Computed values

bare Co(0001) surface, reaction Hf(NMe2)4 → C8H23HfN4* + H* (by C-H scission; Hf(NMe2)4 = tetrakis(dimethylamido)hafnium) at a full inhibitor layer of bis(dimethylamino)dimethylsilane (bound by SiMe2(NMe2)2 → SiC6H17N2* + ½ H2; 0.7 per nm²), 1.47 nm² cell, gas at 10 Pa by transition-state theory on optB88-vdW//r²SCAN+rVV10 (remark: not checked against measurements; with estimated vibrations) => log10 of the rate constant of the reaction from the adsorbed state in s⁻¹ (250 °C) -1.2
Hf2CoP (P21/m), r2SCAN structure, axes b < a < c by DFT-r2SCAN => mean Fermi velocity 3.79 ×10⁵ m/s
cubic HfN (Fm-3m, cubic), random vacancies on the Hf sublattice, 12.0 per 100 lattice sites, or 24% of the Hf sites by DFT-PBEsol => root-mean-square displacement of the atoms from their lattice sites 0.24 Å, largest principal strain against the perfect crystal at equal volume (in any cell, uncertain by up to 2 points) 1.2 %
dissociation of adsorbed RhF4 into adsorbed RhF3 and F on Rh(111) by harmonic transition-state theory on RPBE//rev-vdW-DF2 => log10 of the forward rate constant in s⁻¹ (200 °C) 8.6, log10 of the forward rate constant in s⁻¹ (300 °C) 9.5, log10 of the forward rate constant in s⁻¹ (400 °C) 10.1, log10 of the backward rate constant in s⁻¹ (300 °C, per site at unit coverages) 8.7
orthorhombic I (Immm, orthorhombic), r2SCAN structure, axes a < b < c by HSE06 + Boltzmann transport with a constant mean free path (remark: the same calculation in r2SCAN missed its lab check; without dispersion, so weakly bound layers or chains may lie too far apart; the lattice has imaginary phonons at 295 K in one or more functionals; a component's sign depends on the scattering that is assumed; so anisotropic that a polycrystal's value can lie far from the mean; numerically unsure, as it hardly conducts in one direction) => ordinary weak-field Hall coefficient at 295 K (negative if electron-like) (field along a) 13.5 ×10⁻¹⁰ m³/C, ordinary weak-field Hall coefficient at 295 K (negative if electron-like) (field along b) -0.310 ×10⁻¹⁰ m³/C, ordinary weak-field Hall coefficient at 295 K (negative if electron-like) (field along c) 2.48 ×10⁻¹⁰ m³/C, ordinary weak-field Hall coefficient at 295 K (negative if electron-like) (averaged over directions) 5.22 ×10⁻¹⁰ m³/C
Σ5 (310)[001] symmetric tilt grain boundary in bcc Mo, pulled along its normal at 0 K with the lateral lattice held, 26-site bicrystal 3.2 Å across at its narrowest with boundaries 13 Å apart, 450 eV cutoff, strain counted from the clean bicrystal's length by DFT-r2SCAN => distance between the Mo-Mo neighbours that the load stretches most (at the highest stress) 2.97 Å, radius of the largest void, to the nearest nucleus (at the highest stress) 2.2 Å, largest lateral slip between neighbouring atoms (at the highest stress) 0.1 Å
β-Si3N4(0001) with 6.0 NH2 and 6.0 NH per nm², reaction N-H* + SiH2(NHtBu)2 → N-SiH2(NHtBu)* + tBuNH2 (first ligand exchange), 1.50 nm² cell by r²SCAN+rVV10 (remark: not checked against measurements) => adsorption energy before reaction (negative if bound) -0.69 eV, reaction energy (from the separated reactants to the separated products) -0.44 eV, reaction energy (from the separated reactants to the adsorbed products, before desorption) -0.99 eV, desorption energy of the gaseous product 0.55 eV
two-atom system of uncharged Si and W in free space, lowest electronic state found, spin-unrestricted by scalar-relativistic CCSD(T) (remark: unlike r2SCAN's) => net number of unpaired spins (1 Å apart) 0.00, net number of unpaired spins (2 Å apart) 0.00